{"formula": "gas-phase reaction between WO2Cl2 and BCl3 yielding the addition product WO(BCl2O)Cl3", "xc": "PW6B95-D3(BJ)//ωB97X-D3(BJ)", "remark": "not checked against measurements", "enthalpy change from reactants to products at 298 K [kJ/mol]": -92.0}
{"formula": "gas-phase reaction Ga(OMe)3 + NH3 → Ga(NH2)(OMe)2 + MeOH", "xc": "CCSD(T)//PBE0-D3(BJ)", "remark": "not checked against measurements", "reaction enthalpy change, ΔH_rxn (298 K) [kJ/mol]": 14.3}
{"formula": "gas-phase reaction B(tBu)3 → BH(tBu)2 + Me2C=CH2", "xc": "ωB97M-V//PBE0-D3(BJ)", "remark": "not checked against measurements", "reaction enthalpy change, ΔH_rxn (298 K) [kJ/mol]": 34.7, "ΔrG (298 K, 1 bar) [kJ/mol]": -28, "ΔrG (500 K, 1 bar) [kJ/mol]": -71, "ΔrG (700 K, 1 bar) [kJ/mol]": -113}
{"formula": "gas-phase oxidative addition of NH3 to Ir(CH2CHCH2)(CO)2 to form IrH(CH2CHCH2)(NH2)(CO)2", "xc": "PW6B95-D3(BJ)//ωB97X-D3(BJ)", "remark": "the same calculation in ωB97M-V missed its lab check on transition metals' reaction enthalpies; a species has a lower, rearranged form", "enthalpy change from reactants to products at 298 K [kJ/mol]": 56.8}
{"formula": "the gas-phase reaction Ni(CH2CHCH2)2 → Ni(CH2CHCH2) + CH2CHCH2", "xc": "rev-vdW-DF2//PBE0-D3(BJ)", "remark": "not checked against measurements", "molar enthalpy of reaction at 298 K [kJ/mol]": 355.7}
{"formula": "metathesis reaction TiCl4 + AlH(CH3)2 → TiHCl3 + Al(CH3)2Cl in the gas phase", "xc": "ωB97M-V//ωB97X-D3(BJ)", "remark": "not checked against measurements", "enthalpy change from reactants to products at 298 K [kJ/mol]": -12.2, "ΔG_rxn (100 °C, 1 bar) [kJ/mol]": -18.4, "ΔG_rxn (200 °C, 1 bar) [kJ/mol]": -20.1, "ΔG_rxn (300 °C, 1 bar) [kJ/mol]": -21.8, "ΔG_rxn (400 °C, 1 bar) [kJ/mol]": -23.5}
{"formula": "metathesis reaction MoF5 + Al(CH3)2Cl → MoClF4 + Al(CH3)2F in the gas phase", "xc": "PW6B95-D3(BJ)//ωB97X-D3(BJ)", "remark": "not checked against measurements", "enthalpy change from reactants to products at 298 K [kJ/mol]": -30.0}
{"formula": "the gas-phase reaction Al(dmap)I2 → Al(CH3N(CH2)CH3)I2 + CH3CHO", "case": "dmap: 1-dimethylamino-2-propoxide", "xc": "ωB97M-V//PBE0-D3(BJ)", "remark": "not checked against measurements", "molar enthalpy of reaction at 298 K [kJ/mol]": 267.8}
{"formula": "gas-phase reaction Co(iPr-amd)2 → Co(iPr-amd)(CH3) + CH3CH(CH3)NCNCH(CH3)CH3", "case": "iPr-amd: N,N'-diisopropylacetamidinate", "xc": "r²SCAN+rVV10//PBE0-D3(BJ)", "remark": "not checked against measurements", "molar enthalpy of reaction at 298 K [kJ/mol]": 235.0}
{"formula": "the gas-phase ligand exchange TaCl5 + SiH3N(CH3)2 → Ta(N(CH3)2)Cl4 + SiH3Cl", "xc": "r²SCAN-D4//ωB97X-D3(BJ)", "remark": "not checked against measurements", "enthalpy change from reactants to products at 298 K [kJ/mol]": -33.7}
{"formula": "gas-phase reaction WO2F → WOF + O", "xc": "optB88-vdW//PBE0-D3(BJ)", "remark": "not checked against measurements", "molar enthalpy of reaction at 298 K [kJ/mol]": 735.2}
{"formula": "gas-phase oxidative addition of H2 to RhCl(PF3)2 to form RhH2Cl(PF3)2", "xc": "r²SCAN-D4//ωB97X-D3(BJ)", "remark": "the same calculation in ωB97M-V missed its lab check on transition metals' reaction enthalpies", "enthalpy change from reactants to products at 298 K [kJ/mol]": -39.7}